{"compound": "WCoMg2O6", "space_group": "R3", "system": "V_O[0] (site 1 of 2), calculated in a cell of 40 atoms", "method": "HSE03", "remark": "doubtful", "theoretical widest gap near the Fermi level [eV]": 1.183, "theoretical gap between filled and empty levels [eV]": 1.183, "net spin moment of the cell [μB]": 10, "largest spin moment on one atom [μB]": 2.656}
{"compound": "Ti2CoZn", "space_group": "P4/mmm", "system": "(110) surface, 10.6 Å film", "method": "DFT (r2SCAN)", "magnetic moment [μB/atom]": 0.2}
{"compound": "Co3Cu4", "space_group": "R-3m", "system": "Ni substituting for Cu (next to 6 Co and 6 Cu), 6.25% Ni", "method": "r2SCAN+rVV10", "density of states within about 0.4 eV of the Fermi level [states/eV per atom]": 0.620, "spin polarisation near the Fermi level [%]": -52.08, "net spin moment of the cell [μB]": 21.91, "largest spin moment on one atom [μB]": 1.925}
{"compound": "InMgSr3", "space_group": "Cmcm", "method": "DFT-LDA", "remark": "doubtful: it includes the strain energy of another functional's geometry", "formation energy [eV/atom]": -0.2}
{"compound": "VRh2Ga", "space_group": "P4/mmm", "system": "(110) surface, 5.9 Å film", "method": "hybrid DFT (HSE06)", "theoretical band gap [eV]": 0.0}
{"compound": "Pd3Al", "space_group": "I4/mcm", "system": "(101) surface, 8.9 Å film", "method": "hybrid DFT (HSE06)", "remark": "doubtful: it includes the strain energy of another functional's geometry", "surface energy [J/m2]": 1.4}
{"compound": "Cr2AgS4", "space_group": "C2/m", "system": "(001) surface, 5.3 Å film", "method": "DFT (PBEsol)", "mean distance to the nearest neighbour [Å]": 2.142, "distance between the film's outermost nuclei [Å]": 4.075, "shortest distance between two atoms [Å]": 2.049}
{"compound": "Ni3PtSi5", "space_group": "P3m1", "system": "In_Si (site 5 of 5), 1 out of 20", "method": "optB88-vdW", "remark": "doubtful: it includes the strain energy of another functional's geometry", "substitution energy [eV]": 1.3}
{"compound": "NiB4O7", "space_group": "Cmcm", "method": "PBEsol+DMFT", "largest lasting moment of a d shell in the paramagnet [μB]": 1.884, "largest instantaneous moment of a d shell [μB]": 1.914}
{"compound": "Ti3Sn", "space_group": "Pm-3m", "system": "Zr substituting for Sn, 1 in 8", "method": "DFT (r2SCAN)", "substitution energy [eV]": 1.6}
{"compound": "ordered Sn0.5Ge0.5SSe", "space_group": "P21/m", "system": "two-dimensional structure, 4L", "method": "EV93", "electron affinity [eV]": 4.8}
{"compound": "Bi5Hf4Sb3", "space_group": "Fmm2", "method": "DFT (r2SCAN)", "energy of mixing from HfSb2 and HfBi2 in the P4/nmm structure [meV/atom]": 4.527}